First-principles data

r2SCAN gives CoCu3 in P-6m2, No. 187 an elastic constant C12 of 154.3 GPa, an elastic constant C13 of 95.41 GPa, an elastic constant C33 of 299.0 GPa, an elastic constant C44 of 50.62 GPa, a largest spin moment on one atom of 1.922 μB and a Poisson's ratio (Hill average) of 0.336.

r2SCAN predicts that Ta3Mo13 in Pm-3m has an elastic constant C12 of 154.4 GPa and an elastic constant C44 of 96.68 GPa.

PBEsol predicts that AgCo2Ru in P3m1, No. 156 has an elastic constant C12 of 178.1 GPa, an elastic constant C13 of 116.6 GPa, an elastic constant C33 of 331.4 GPa, an elastic constant C44 of 56.66 GPa, a largest spin moment on one atom of 1.730 μB and a Poisson's ratio (Hill average) of 0.327.

PBEsol predicts that CrGa2Ir in Fm-3m, No. 225 has an elastic constant C12 of 149.9 GPa, an elastic constant C44 of 74.03 GPa, a largest spin moment on one atom of 2.799 μB, a Poisson's ratio (Hill average) of 0.353, a longitudinal speed of sound in a polycrystal of 4.657 km/s and a transverse speed of sound in a polycrystal of 2.220 km/s.

PBEsol gives CoPdTi2 in P4/mmm, No. 123 an elastic constant C12 of 118.0 GPa, an elastic constant C13 of 160.8 GPa, an elastic constant C33 of 265.2 GPa, an elastic constant C44 of 49.51 GPa, a largest spin moment on one atom of 0.236 μB and a Poisson's ratio (Hill average) of 0.379.

PBEsol predicts that AlFeMn in I4mm, No. 107 has an elastic constant C12 of 78.34 GPa, an elastic constant C13 of 189.6 GPa, an elastic constant C33 of 173.1 GPa, an elastic constant C44 of 197.9 GPa, a largest spin moment on one atom of 0.282 μB and a Poisson's ratio (Hill average) of 0.286.

PBEsol predicts that CoPdPt2 in P4/mmm, No. 123 has an elastic constant C12 of 116.3 GPa, an elastic constant C13 of 188.4 GPa, an elastic constant C33 of 341.4 GPa, an elastic constant C44 of 117.9 GPa, a largest spin moment on one atom of 2.016 μB and a Poisson's ratio (Hill average) of 0.314.

PBEsol predicts that CoGaSc2 in Fm-3m, No. 225 (remark: not the ground state) has an elastic constant C12 of 82.40 GPa, an elastic constant C44 of 52.29 GPa, a Poisson's ratio (Hill average) of 0.316, a longitudinal speed of sound in a polycrystal of 5.447 km/s, a transverse speed of sound in a polycrystal of 2.826 km/s and an elastic Debye temperature of 370.9 K.

PBEsol gives CoPtNiAl in R3m an elastic constant C12 of 142.0 GPa, an elastic constant C13 of 123.0 GPa, an elastic constant C33 of 365.9 GPa, an elastic constant C44 of 79.56 GPa, a largest spin moment on one atom of 1.231 μB and a Poisson's ratio (Hill average) of 0.311.

PBEsol predicts that Co2NiPd in P-6m2, No. 187 has an elastic constant C12 of 167.9 GPa, an elastic constant C13 of 129.6 GPa, an elastic constant C33 of 398.5 GPa, an elastic constant C44 of 85.53 GPa, a largest spin moment on one atom of 1.826 μB and a Poisson's ratio (Hill average) of 0.302.

r2SCAN gives Co3Ni in I4/mmm, No. 139 an elastic constant C12 of 183.9 GPa, an elastic constant C13 of 181.6 GPa, an elastic constant C33 of 303.8 GPa, an elastic constant C44 of 159.7 GPa, a largest spin moment on one atom of 1.978 μB and a Poisson's ratio (Hill average) of 0.296.

PBEsol predicts that CoIrSiTi in F-43m, No. 216 (remark: not the ground state) has an elastic constant C12 of 210.9 GPa, an elastic constant C44 of 110.7 GPa, a largest spin moment on one atom of 1.458 μB, a Poisson's ratio (Hill average) of 0.358, a longitudinal speed of sound in a polycrystal of 5.649 km/s and a transverse speed of sound in a polycrystal of 2.654 km/s.

PBEsol gives CoMn2Ni in I-4m2, No. 119 (remark: doubtful) an elastic constant C12 of 176.8 GPa, an elastic constant C13 of 126.9 GPa, an elastic constant C33 of 272.7 GPa, an elastic constant C44 of 167.8 GPa, a largest spin moment on one atom of 2.384 μB and a Poisson's ratio (Hill average) of 0.230.

PBEsol predicts that AsFe3 in Pm-3m, No. 221 has an elastic constant C12 of 51.22 GPa, an elastic constant C44 of 45.00 GPa, a largest spin moment on one atom of 2.126 μB, a magnetocrystalline anisotropy (positive for an easy axis) of 0.000 meV/atom, a magnetocrystalline anisotropy per volume (positive for an easy axis) of 0.000 MJ/m³ and an orbital moment of the most magnetic element of 0.050 μB.

PBEsol gives BaGdO2 in R-3m, No. 166 an elastic constant C12 of 62.77 GPa, an elastic constant C13 of 69.66 GPa, an elastic constant C33 of 170.0 GPa, an elastic constant C44 of 69.69 GPa, a largest spin moment on one atom of 6.821 μB and a Poisson's ratio (Hill average) of 0.248.

PBEsol predicts that AuMn2N in R-3m, No. 166 has an elastic constant C12 of 148.4 GPa, an elastic constant C13 of 162.9 GPa, an elastic constant C33 of 306.5 GPa, an elastic constant C44 of 90.17 GPa, a largest spin moment on one atom of 2.096 μB and a Poisson's ratio (Hill average) of 0.324.

PBEsol gives CoHfInNi in F-43m, No. 216 an elastic constant C12 of 141.5 GPa, an elastic constant C44 of 88.48 GPa, a largest spin moment on one atom of 0.245 μB, a Poisson's ratio (Hill average) of 0.332, a longitudinal speed of sound in a polycrystal of 4.659 km/s and a transverse speed of sound in a polycrystal of 2.336 km/s.

PBEsol gives CoGaRuTa in F-43m, No. 216 an elastic constant C12 of 214.5 GPa, an elastic constant C44 of 112.4 GPa, a largest spin moment on one atom of 0.807 μB, a Poisson's ratio (Hill average) of 0.363, a longitudinal speed of sound in a polycrystal of 5.179 km/s and a transverse speed of sound in a polycrystal of 2.398 km/s.

PBEsol predicts that Co2GaIr in F-43m, No. 216 has an elastic constant C12 of 226.1 GPa, an elastic constant C44 of 113.0 GPa, a largest spin moment on one atom of 1.754 μB and a Poisson's ratio (Hill average) of 0.404.

PBEsol gives FeGaMn2 in Fm-3m, No. 225 an elastic constant C12 of 162.4 GPa, an elastic constant C44 of 133.1 GPa, a largest spin moment on one atom of 2.582 μB and a Poisson's ratio (Hill average) of 0.327.